Computed values

crystal	symmetry	case	functional	ΔE_sub [eV]
Ga₂Al₄N₃P₃	Cm	Si at the Ga position (Si_Ga) (4-fold site), site fraction 1/4	r2SCAN meta-GGA	0.77
rhombohedral BaBiO₃	-	Ta at the Ba position (Ta_Ba), site fraction 1/8	r2SCAN meta-GGA	-1.15
YRhAl₄Ge₂	R3̄m	Co at the Rh position (Co_Rh), site fraction 1/4	DFT-LDA	0.94
Ir₂ZnGa	Fm3̄m	Si at the Ga position (Si_Ga), site fraction 1/8	SevenNet-l3i5 (machine-learned potential)	-0.34